Computed values

## Ti_Mo + H adatom pair in a suspended 2H-MoSe2 monolayer
HSE results
remark: the same atoms are lower as another defect; such sites, shapes and spins missed their lab check
d(Ti–H) to the nearest neighbour at q = -1: 1.90 angstrom
atomic charge of Ti by Bader partitioning, total charge -1: 1.57 e
d(H–Se) to the nearest neighbour at q = -1: 1.61 angstrom
atomic charge of H by Bader partitioning, total charge -1: -0.07 e